DFT results

When C4Gd4Ni13 in No. 65 is calculated with r²SCAN, the magnetic moment per atom is 1.30 Bohr magnetons per atom.

We ran r2SCAN+U on Sr2ZnNi2(PO4)4 in P1 and found that its magnetic moment per atom is 0.08 Bohr magnetons per atom.